First-principles data

With r2SCAN meta-GGA, we obtain for orthorhombic TlF (No. 63) (remark: doubtful: it includes the strain energy of another functional's geometry) a relative energy E_rel (reference: Pbcm structure) of 14.86 meV/atom.

With r²SCAN+rVV10+SOC, we obtain for orthorhombic LaIrSn2 (No. 63) an electronic density of states near the Fermi level (within about 0.2 eV) of 0.442 states/eV per atom.

Calculations on rhombohedral ordered Cd0.5Zn0.5Se0.5Te0.5 (No. 160) with DFT-LDA yield a formation energy per atom of -0.31 eV per atom.

Calculations on CoCuP (F-43m) with optPBE-vdW yield a formation energy per atom of -0.16 eV per atom.